Computed values

compound, symmetry, method, Hill-averaged shear modulus G_H [GPa], Hill Young's modulus E_H [GPa], C11 [GPa], C12 [GPa], C13 [GPa], C33 [GPa]
Be4Hg2Se3Te3, P3m1, PET-OMat-S (machine-learned potential), 24.08, 62.37, 77.12, 29.36, 33.63, 120.0